[rev-vdW-DF2] reaction MoCp(CO)2(NO)* → Mo(CO)2(NO)* + (Cp)* on Mo(110) precovered with 1.7 (Cp) per nm², in-plane cell area 1.75 nm² (remark: this method missed its lab check on clean surfaces' barriers; the barrier may be too high, as the path starts above the reactants' lowest state; the clean surface's value is doubtful): ETS(covered) − ETS(clean), both relative to the gas phase = 0.02 eV
[optB88-vdW//rev-vdW-DF2] reaction Ru(Cp)* → Ru(cyclo[CCHCHCHCH])* + H* on Ru(0001) precovered with 3.9 CN per nm², in-plane cell area 1.02 nm² (remark: the same calculation in rev-vdW-DF2 missed its lab check on clean surfaces' barriers; it binds differently on the clean surface): ETS(covered) − ETS(clean), both relative to the gas phase = -0.31 eV